DFT results

r²SCAN+rVV10 predicts that Bi6Cs2O3S6Cl2 in C2/m has a modulus of elasticity in shear of 19 GPa and a Young's modulus E of 51 GPa.
r²SCAN+rVV10 predicts that SnBi3K3S8 in R-3m has a modulus of elasticity in shear of 24 GPa and a Young's modulus E of 59 GPa.
r2SCAN meta-GGA predicts that Ru2Na2O7 in Ima2 has a modulus of elasticity in shear of 67 GPa and a Young's modulus E of 171 GPa.
r²SCAN+D4 gives CuYI4 in C2/m a modulus of elasticity in shear of 8 GPa and a Young's modulus E of 21 GPa.